According to HSE06-D3(BJ)//r2SCAN+rVV10, H2 adsorbed on a full inhibitor layer of pivalic acid (bound by tBuCOOH + OH* → C5H9O2* + H2O; 0.7 per nm²) on methylated amorphous SiO2 as a model for SiOCH, with 2.8 Si–CH3 nm⁻² and 1.4 OH nm⁻² (1.45 nm² cell) (remark: r2SCAN+rVV10 missed its lab check on layers' densities and losses; one patch of a glass that a learned potential made; the slab may have a lower form) has an energy change on adsorption of the intact molecule (negative if bound) of -0.11 eV.